TaO(AsO₄) in P4/n, tetragonal; r²SCAN; stiffness matrix element C16 1.2 GPa
CaPdCuGa in R3m, rhombohedral; r²SCAN; interband contribution to ε2 at 0.5 eV 25; interband contribution to ε2 at 0.75 eV 8.2; interband contribution to ε2 at 1 eV 5.7; interband contribution to ε2 at 1.25 eV 11; interband contribution to ε2 at 1.5 eV 5.3; interband contribution to ε2 at 2 eV 2.9